Computed values

According to r²SCAN, IrCu [P-6m2, #187] has a mean density of states in a window of roughly ±0.2 eV centred on E_F of 1.133 states/eV per atom and an average electron speed at the Fermi level of 3.085 10⁵ m/s.

According to RPBE, Hf3Ti2N5 [C2/m, #12] (+1.5% biaxial strain in the (100) plane) has a mean density of states in a window of roughly ±0.2 eV centred on E_F of 0.395 states/eV per atom.